Computed values

Fe2PdAu in P4/mmm
functional: r2SCAN
⟨V_Bader⟩(Fe): 11.2 Å³
⟨V_Bader⟩(Pd): 16.1 Å³
⟨V_Bader⟩(Au): 18.6 Å³

C16H10N2O3 in P-1, No. 2
functional: r²SCAN+rVV10
⟨V_Bader⟩(C): 9.8 Å³
⟨V_Bader⟩(H): 6.3 Å³
⟨V_Bader⟩(O): 17.2 Å³
⟨V_Bader⟩(N): 12.4 Å³